DFT results

LDA run on Ge3Si3N8 in R3 (remark: doubtful: it includes the strain energy of another functional's geometry) finished: energy of formation = -0.9 eV per atom